Computed values

Task: estimate the HSE06@PBE result for wurtzite SiGe [P63mc] (at 2 GPa).
Answer: calculated direct gap E_g,dir 1.149 eV

Q: What does PBE0@PBE give for ordered Hf0.5Zr0.5S2 [Pmmn]?
A: The calculated direct gap E_g,dir is 2.524 eV.

Q: What does HSE06@PBE give for α-LiAlO2 [R-3m] (-0.75% biaxial strain in the (0001) plane)?
A: The calculated direct gap E_g,dir is 8.570 eV.

As measured, ZnS (F-43m) has a band gap of 3.6 eV (sphalerite, at Γ).
Task: estimate the r2SCAN result for zinc-blende ZnS [F-43m].
Answer: calculated direct gap E_g,dir 2.515 eV